DFT results

At the r2SCAN meta-GGA level, A15 V<sub>3</sub>Au in Pm-3n shows a mass per unit volume of 9.97 g cm⁻³, an energy above the lowest-energy combination of other phases of -27 meV atom⁻¹, an energy of cohesion of 4.48 eV per atom and a DOS(E<sub>F</sub>) of 1.23 per eV per atom.
At the r2SCAN meta-GGA level, Ce4Ni3Ga16 in P4/mmm shows a mass per unit volume of 7.37 g cm⁻³, an energy above the lowest-energy combination of other phases of 41 meV atom⁻¹, an energy of cohesion of 3.81 eV per atom and a DOS(E<sub>F</sub>) of 0.51 per eV per atom.
According to r2SCAN+rVV10, LiCa<sub>3</sub>Sn<sub>3</sub> in C2/m has a mass per unit volume of 4.12 g cm⁻³, an energy above the lowest-energy combination of other phases of -1 meV atom⁻¹, an energy of cohesion of 3.39 eV per atom and a DOS(E<sub>F</sub>) of 0.26 per eV per atom.
At the r2SCAN+D4 level, alpha-Hg<sub>2</sub>MoO<sub>4</sub> in C2/c shows a mass per unit volume of 8.23 g cm⁻³ and an energy above the lowest-energy combination of other phases of -23 meV atom⁻¹.
At the r2SCAN meta-GGA level, Sr3Sc(BO3)3 in R-3 shows a mass per unit volume of 4.13 g cm⁻³, an energy above the lowest-energy combination of other phases of -22 meV atom⁻¹ and an energy of cohesion of 6.53 eV per atom.
At the r2SCAN+rVV10 level, hcp Cu in P63/mmc shows a mass per unit volume of 9.34 g cm⁻³, an energy of cohesion of 4.12 eV per atom and a DOS(E<sub>F</sub>) of 0.311 per eV per atom. In experiments on Cu (Fm-3m), the cohesive energy is 3.5 eV per atom (approximate value). In experiments on Cu (fc cubic, Fm-3m), the density is 8.96 g/cm³ (293 K).
At the r2SCAN meta-GGA level, ordered Hg<sub>0.25</sub>Cd<sub>0.75</sub>O in Pmn2<sub>1</sub> shows a mass per unit volume of 7.54 g cm⁻³, an energy above the lowest-energy combination of other phases of 111 meV atom⁻¹ and an energy of cohesion of 2.81 eV per atom.
At the r2SCAN meta-GGA level, Mn4FeGa in Cmmm shows a mass per unit volume of 7.00 g cm⁻³, an energy above the lowest-energy combination of other phases of 36 meV atom⁻¹, an energy of cohesion of 3.48 eV per atom and a DOS(E<sub>F</sub>) of 0.73 per eV per atom.